PBEsol gives trigonal Ge1 I1 Y1 (space group P-3m1) (compare: mixture) a GGA-PBEsol atomic volume of 29.15 A^3/atom and a formation energy calculated with the PBEsol functional of -1.034 eV/atom.